Calculated properties

compound  functional  remark  static dielectric constant
amorphous Y47Zr27La19Si7 oxynitride with 23% N  r²SCAN  a learned potential made the glass  24.092
glassy Te-Ge-In (33 at.% Ge and 11 at.% In, balance Te)  r²SCAN  a learned potential made the glass  25.366
amorphous Si86Al14 oxynitride with 59% N  r²SCAN  a learned potential made the glass  7.157
glassy Si$_{29.3}$B$_{7.8}$O$_{47.8}$N$_{15.1}$  r²SCAN  a learned potential made the glass  4.368
amorphous Si73B16Al11 oxide  r²SCAN  a learned potential made the glass  3.914
glassy Te-Sb-In (34 at.% Sb and 11 at.% In, balance Te)  r²SCAN  a learned potential made the glass  41.561
amorphous Ge49Te33Se18  r²SCAN  a learned potential made the glass  28.302
glassy zirconium lead oxide (Zr$_{0.7}$Pb$_{0.3}$O$_{1.7}$)  r²SCAN  a learned potential made the glass  24.425